Calculated properties

Crystal, Symmetry, Functional, Remark, mh* (harmonic average over directions) [m_0]
Cs₂Se₄TlV, I4̄2m, r2SCAN meta-GGA, doubtful, 1.321